First-principles data

| compound | case | functional | remark | result |
|---|---|---|---|---|
| splitting of adsorbed SiH3Br into adsorbed SiH3 and one bromine adatom on the silicon-terminated (210) face of TiSi (axis lengths b < c < a) | - | harmonic transition-state theory on RPBE//rev-vdW-DF2 | it probably has a faster way to split | log10 of the forward rate constant in s⁻¹ (200 °C) 12.2; log10 of the forward rate constant in s⁻¹ (300 °C) 12.3; log10 of the forward rate constant in s⁻¹ (400 °C) 12.3; log10 of the backward rate constant in s⁻¹ (300 °C, per site at unit coverages) 9.9; log10 of the reaction probability per collision from the gas (300 °C) -0.1 |
| the reaction IrF5* + AlH3F* → IrHF5* + AlH2F* on Ir(111) | - | harmonic transition-state theory on r²SCAN+rVV10//rev-vdW-DF2 | the same calculation in rev-vdW-DF2 missed its lab check on barriers; a bond is so stretched that an adsorbate may be little more than its pieces; the barrier may be far too high, as the path may not begin at the reactant's lowest pose; no saddle, and the path may rise further | log10 of the forward rate constant in s⁻¹ (200 °C, per site at unit coverages) -15.5; log10 of the forward rate constant in s⁻¹ (300 °C, per site at unit coverages) -10.6; log10 of the forward rate constant in s⁻¹ (400 °C, per site at unit coverages) -7.2; log10 of the backward rate constant in s⁻¹ (300 °C, per site at unit coverages) -2.9 |
| the reaction AlF3* → AlF2* + F* on Rh(111) | - | harmonic transition-state theory on rev-vdW-DF2 | this method missed its lab check on barriers | log10 of the forward rate constant in s⁻¹ (200 °C) 1.1; log10 of the forward rate constant in s⁻¹ (300 °C) 3.2; log10 of the forward rate constant in s⁻¹ (400 °C) 4.7; log10 of the backward rate constant in s⁻¹ (300 °C, per site at unit coverages) 11.7; log10 of the reaction probability per collision from the gas (300 °C) -2.2 |
| dissociation of adsorbed cyclo[C(CHCH)CHCHCHCHCH] into cyclo[C(CHC)CHCHCHCHCH]* and H* on Mo(111) | - | harmonic transition-state theory on RPBE//rev-vdW-DF2 | - | log10 of the forward rate constant in s⁻¹ (200 °C) 9.4; log10 of the forward rate constant in s⁻¹ (300 °C) 10.1; log10 of the forward rate constant in s⁻¹ (400 °C) 10.5; log10 of the backward rate constant in s⁻¹ (300 °C, per site at unit coverages) 3.9 |
| Al(CH3)Cl2* → Al(CH3)Cl* + Cl* on Ni(111) | - | harmonic transition-state theory on r²SCAN+rVV10//rev-vdW-DF2 | the same calculation in rev-vdW-DF2 missed its lab check on barriers; a bond is so stretched that an adsorbate may be little more than its pieces | log10 of the forward rate constant in s⁻¹ (200 °C) 11.8; log10 of the forward rate constant in s⁻¹ (300 °C) 11.9; log10 of the forward rate constant in s⁻¹ (400 °C) 12.0 |
| CH3O* → CH3* + O* on Cu(111) | - | harmonic transition-state theory on RPBE//rev-vdW-DF2 | - | log10 of the forward rate constant in s⁻¹ (200 °C) -5.9; log10 of the forward rate constant in s⁻¹ (300 °C) -2.6; log10 of the forward rate constant in s⁻¹ (400 °C) -0.3; log10 of the backward rate constant in s⁻¹ (300 °C, per site at unit coverages) 3.1 |
| WCl5* + H* → WCl4* + HCl* on W(110) | - | harmonic transition-state theory on rev-vdW-DF2 | this method missed its lab check on barriers; the barrier may be far too high, as the path may not begin at the reactant's lowest pose; only an estimate, as no saddle converged | log10 of the forward rate constant in s⁻¹ (200 °C, per site at unit coverages) -9.4; log10 of the forward rate constant in s⁻¹ (300 °C, per site at unit coverages) -5.0; log10 of the forward rate constant in s⁻¹ (400 °C, per site at unit coverages) -1.9; log10 of the backward rate constant in s⁻¹ (300 °C, per site at unit coverages) 6.9 |
| reaction Al(MeCp)* → Al* + (MeCp)* on Al/Sc-terminated Al3Sc(111) | - | harmonic transition-state theory on RPBE//rev-vdW-DF2 | DFT didn't follow the whole path | log10 of the forward rate constant in s⁻¹ (200 °C) 4.2; log10 of the forward rate constant in s⁻¹ (300 °C) 5.5; log10 of the forward rate constant in s⁻¹ (400 °C) 6.4; log10 of the backward rate constant in s⁻¹ (300 °C, per site at unit coverages) 7.0; log10 of the reaction probability per collision from the gas (300 °C) -1.1 |
| CH2CH2OH* → CHCH2OH* + H* on Ru(0001) | - | harmonic transition-state theory on optB88-vdW//rev-vdW-DF2 | the same calculation in rev-vdW-DF2 missed its lab check on barriers | log10 of the forward rate constant in s⁻¹ (200 °C) 10.0; log10 of the forward rate constant in s⁻¹ (300 °C) 10.5; log10 of the forward rate constant in s⁻¹ (400 °C) 10.9; log10 of the backward rate constant in s⁻¹ (300 °C, per site at unit coverages) 7.6 |
| reaction SiH3Cl* → SiH2Cl* + H* on Si-terminated CoSi2(111) precovered with 5.4 SiCl per nm² | 1.12 nm² surface supercell | harmonic transition-state theory on RPBE//rev-vdW-DF2 | DFT didn't follow the whole path; the reactant is unbound in this method, so this means little | log10 of the forward rate constant in s⁻¹ (200 °C) 2.1; log10 of the forward rate constant in s⁻¹ (300 °C) 3.6; log10 of the forward rate constant in s⁻¹ (400 °C) 4.8 |
| SiHF(ads) → SiH(ads) + F(ads) on Si-terminated PtSi(011) (axes b < a < c) | - | harmonic transition-state theory on rev-vdW-DF2 | this method missed its lab check on barriers | log10 of the forward rate constant in s⁻¹ (200 °C) 6.3; log10 of the forward rate constant in s⁻¹ (300 °C) 7.3; log10 of the forward rate constant in s⁻¹ (400 °C) 8.1; log10 of the backward rate constant in s⁻¹ (300 °C, per site at unit coverages) 4.1 |
| reaction AlH(acac)* → Al(acac)* + H* on Al/Ir-terminated IrAl(110) | acac: acetylacetonate | harmonic transition-state theory on RPBE//rev-vdW-DF2 | a bond is so stretched that an adsorbate may be little more than its pieces | log10 of the forward rate constant in s⁻¹ (200 °C) 11.5; log10 of the forward rate constant in s⁻¹ (300 °C) 11.8; log10 of the forward rate constant in s⁻¹ (400 °C) 12.1 |
| reaction Nb(CH3NCH2)(N(CH3)2)* → Nb(N(CH3)2)* + CH3NCH2* on Si-terminated NbSi2(10-12) | - | harmonic transition-state theory on optB88-vdW//rev-vdW-DF2 | the same calculation in rev-vdW-DF2 missed its lab check on barriers; the saddle has no imaginary mode on a rigid slab | log10 of the forward rate constant in s⁻¹ (200 °C) 1.5; log10 of the forward rate constant in s⁻¹ (300 °C) 3.7; log10 of the forward rate constant in s⁻¹ (400 °C) 5.2; log10 of the backward rate constant in s⁻¹ (300 °C, per site at unit coverages) 4.2 |
| surface reaction SiHF2* → SiF2* + H* on the Si-terminated MnP-type RhSi(011) surface (axes b < a < c) | - | harmonic transition-state theory on r²SCAN+rVV10//rev-vdW-DF2 | the same calculation in rev-vdW-DF2 missed its lab check on barriers | log10 of the forward rate constant in s⁻¹ (200 °C) 10.6; log10 of the forward rate constant in s⁻¹ (300 °C) 11.1; log10 of the forward rate constant in s⁻¹ (400 °C) 11.5; log10 of the backward rate constant in s⁻¹ (300 °C, per site at unit coverages) 8.9 |
| surface reaction SiH4_ads + I_ads → SiH3_ads + HI_ads on Si-terminated TaSi2(10-12) | - | harmonic transition-state theory on RPBE//rev-vdW-DF2 | the surface itself rearranges; the barrier may be far too high, as the path may not begin at the reactant's lowest pose | log10 of the forward rate constant in s⁻¹ (200 °C, per site at unit coverages) 0.1; log10 of the forward rate constant in s⁻¹ (300 °C, per site at unit coverages) 2.6; log10 of the forward rate constant in s⁻¹ (400 °C, per site at unit coverages) 4.3 |
| reaction Al(N(CH3)2)(Cp)* → Al(N(CH3)2)* + (Cp)* on Al-terminated θ-CuAl2(001) | - | harmonic transition-state theory on r²SCAN+rVV10//rev-vdW-DF2 | the same calculation in rev-vdW-DF2 missed its lab check on barriers | log10 of the forward rate constant in s⁻¹ (200 °C) 5.9; log10 of the forward rate constant in s⁻¹ (300 °C) 7.0; log10 of the forward rate constant in s⁻¹ (400 °C) 7.8; log10 of the backward rate constant in s⁻¹ (300 °C, per site at unit coverages) 8.9 |
| reaction SiH3N(CH3)2* → SiH2N(CH3)2* + H* on Ni-terminated δ-Ni2Si(100) (axes b < a < c) precovered with 1.3 iPr-amd per nm² | 1.57 nm² cell, iPr-amd: N,N'-diisopropylacetamidinate | harmonic transition-state theory on r²SCAN+rVV10//rev-vdW-DF2 | the same calculation in rev-vdW-DF2 missed its lab check on clean surfaces' barriers; the surface itself rearranges; the layer rearranges into a higher form than its reference, and a lower one may exist; may be too fast, as any rise to the separated fragments isn't counted | log10 of the forward rate constant in s⁻¹ (200 °C) 10.6; log10 of the forward rate constant in s⁻¹ (300 °C) 10.8; log10 of the forward rate constant in s⁻¹ (400 °C) 11.0 |
| CH3C(C)CH* → CH3CCH* + C* on Al/Ni-terminated NiAl(110) | - | harmonic transition-state theory on rev-vdW-DF2 | this method missed its lab check on barriers | log10 of the forward rate constant in s⁻¹ (200 °C) 2.9; log10 of the forward rate constant in s⁻¹ (300 °C) 4.7; log10 of the forward rate constant in s⁻¹ (400 °C) 5.9; log10 of the backward rate constant in s⁻¹ (300 °C, per site at unit coverages) 4.4 |
| dissociation step *CH2CH → *CH2 + *CH on the (100) facet of CoSi terminated by both Co and Si | - | harmonic transition-state theory on rev-vdW-DF2 | this method missed its lab check on barriers | log10 of the forward rate constant in s⁻¹ (200 °C) -3.3; log10 of the forward rate constant in s⁻¹ (300 °C) -0.4; log10 of the forward rate constant in s⁻¹ (400 °C) 1.6; log10 of the backward rate constant in s⁻¹ (300 °C, per site at unit coverages) 5.0 |
| reaction Ti(N(CH3)2)3(NH3)(Cp)* → Ti(N(CH3)2)2(NH3)(Cp)* + N(CH3)2* on N/Ti-terminated TiN(100) | - | harmonic transition-state theory on optB88-vdW//rev-vdW-DF2 | the same calculation in rev-vdW-DF2 missed its lab check on barriers; only an estimate, as no saddle converged | log10 of the forward rate constant in s⁻¹ (200 °C) -0.2; log10 of the forward rate constant in s⁻¹ (300 °C) 2.3; log10 of the forward rate constant in s⁻¹ (400 °C) 4.0; log10 of the backward rate constant in s⁻¹ (300 °C, per site at unit coverages) -4.1 |
| NH2* → NH* + H* on Al/Rh-terminated RhAl(110) | - | harmonic transition-state theory on RPBE//rev-vdW-DF2 | - | log10 of the forward rate constant in s⁻¹ (200 °C) 3.8; log10 of the forward rate constant in s⁻¹ (300 °C) 5.5; log10 of the forward rate constant in s⁻¹ (400 °C) 6.6; log10 of the backward rate constant in s⁻¹ (300 °C, per site at unit coverages) 3.0 |
| elementary step AlH(CH3)F* + * → Al(CH3)F* + H* on RuAl(100) with Al termination | - | harmonic transition-state theory on r²SCAN+rVV10//rev-vdW-DF2 | the same calculation in rev-vdW-DF2 missed its lab check on barriers | log10 of the forward rate constant in s⁻¹ (200 °C) 0.8; log10 of the forward rate constant in s⁻¹ (300 °C) 3.1; log10 of the forward rate constant in s⁻¹ (400 °C) 4.7; log10 of the backward rate constant in s⁻¹ (300 °C, per site at unit coverages) 11.3; log10 of the reaction probability per collision from the gas (300 °C) 0.0 |
| reaction chain-C6* → 2 CCC* on Si-terminated tetragonal MoSi2(112) | chain-C6: a chain of bare carbon atoms | harmonic transition-state theory on optB88-vdW//rev-vdW-DF2 | the same calculation in rev-vdW-DF2 missed its lab check on barriers | log10 of the forward rate constant in s⁻¹ (200 °C) -13.2; log10 of the forward rate constant in s⁻¹ (300 °C) -8.5; log10 of the forward rate constant in s⁻¹ (400 °C) -5.1 |
| the reaction SiCH3* + H* → CH4* + Si* on Ni/Si-terminated NiSi(111) | - | harmonic transition-state theory on RPBE//rev-vdW-DF2 | - | log10 of the forward rate constant in s⁻¹ (200 °C, per site at unit coverages) -11.0; log10 of the forward rate constant in s⁻¹ (300 °C, per site at unit coverages) -6.9; log10 of the forward rate constant in s⁻¹ (400 °C, per site at unit coverages) -4.0; log10 of the backward rate constant in s⁻¹ (300 °C, per site at unit coverages) -4.5 |